Si-Si bond oxidation by H2O2 in water (silicon cluster model Si(SiH3)(OH)2-SiH3) (stepwise oxidation mechanism, 4 additional explicit waters, etchant concentration 1 mol/L) was studied in ωB97M-V/C-PCM//B3LYP-D4 (remark: this method missed its lab check; in ωB97M-V/SMD it lies below a neighboring minimum, so is no barrier from that side), where its Gibbs energy of the first transition state relative to the separated reactants (Si-O forms and H transfer, 25 °C) equals 71.1 kJ/mol. The etch step *Ga + *OH + HF(g) + HF(g) → *Ga-F + HF(g) + H2O(g) (HF turning OH into H2O, with a second HF as the proton's relay) on hydroxylated β-Ga2O3(010), with 5.8 terminal OH and 5.8 bridging OH per nm² (1.37 nm² cell) was studied in HSE06-D3(BJ)//r2SCAN+rVV10 (remark: not checked against measurements; a higher saddle may lie on the way; the saddle covers only a later part of the step), where its activation barrier (from the adsorbed state) equals 0.08 eV and its transition-state energy (relative to the separated reactants) equals -1.36 eV. An In atom (bonded to 5 O; 2.56 Å from the defect) at interstitial H (charge +1; as a hydroxyl; nearest metals Ga at 2.4 Å, In at 2.6 Å, Ga at 2.7 Å, Ga at 2.9 Å and Ga at 3.0 Å) in amorphous In-Ga oxide (In:Ga = 1:5) was studied in r²SCAN (remark: not checked against measurements; a learned potential made the glass; without the cell's charged background, about 0.2 eV higher per unit of positive charge; with the core hole its sign may differ), where its initial-state In 1s binding-energy shift (relative to its element's mean in the defect-free film) equals 0.37 eV and its initial-state In 1s binding-energy shift (relative to the same atom without the defect) equals 0.14 eV. Within RPBE, Zn segregated to the coincidence interface between Ru(0001) and TiN(001) (A = 1.01 nm² per solute, coincidence lattice of 16:11 surface meshes, azimuthal rotation 4.3°, TiN strained by 3.1% and -0.2%) (remark: the same calculation in r2SCAN missed its lab check; an idealized interface, with no sites tried inside the TiN) is found to have a Rice-Wang change in the work of separation per solute atom (negative if embrittling) (solute on the TiN fracture surface) of 1.34 eV. Within r²SCAN, a Zn atom (bonded to 4 O; 3.92 Å from the defect) at an O vacancy (charge 0; the missing O was bonded to 3 Zn; nearest metals Zn at 1.6 Å, Zn at 1.7 Å, Zn at 2.1 Å, Zn at 3.0 Å and Zn at 3.0 Å) in non-crystalline In–Ga–Zn oxide with [In]:[Ga]:[Zn] = 1:1:4 (remark: not checked against measurements; a learned potential made the glass; with the core hole its sign may differ) is found to have an initial-state Zn 1s binding-energy shift (relative to its element's mean in the defect-free film) of -0.25 eV and an initial-state Zn 1s binding-energy shift (relative to the same atom without the defect) of 0.04 eV. The ligand transfer F* + SiHCl3 → Cl* + SiHFCl2, which hands Cl to a top Li atom (originally bonded to 5 F) on LiF(100) surface (periodic surface cell, 1.18 nm² in area) was studied in rev-vdW-DF2//r2SCAN+rVV10 (remark: r2SCAN+rVV10 missed its lab check on barriers; the saddle may be that of another motion), where its activation barrier (from the adsorbed state) equals 0.82 eV, its transition-state energy (relative to the separated reactants) equals 0.54 eV, its reverse barrier (from the adsorbed products) equals 0.97 eV and its overall barrier (largest rise from any state to a later one, desorption included) equals 0.82 eV. gaseous ZrCpMe (name: (cyclopentadienyl)(methyl)zirconium) was studied in binary-encounter-Bethe (BEB) theory on G0W0 levels//ωB97X-D3(BJ) (remark: not checked against measurements), where its total electron-impact ionization cross section at 50 eV equals 21.7 Å², its total electron-impact ionization cross section at 70 eV equals 22.2 Å², its total electron-impact ionization cross section at 100 eV equals 21.1 Å², its total electron-impact ionization cross section at 200 eV equals 16.3 Å², its total electron-impact ionization cross section at 500 eV equals 9.34 Å² and its total electron-impact ionization cross section at 1000 eV equals 5.62 Å². the reaction SiI* + H* → HI* + Si* on Mo/Si-terminated tetragonal MoSi2(110) was studied in r2SCAN+rVV10//rev-vdW-DF2 (remark: not checked against measurements), where its reaction energy (each species adsorbed separately) equals 0.80 eV.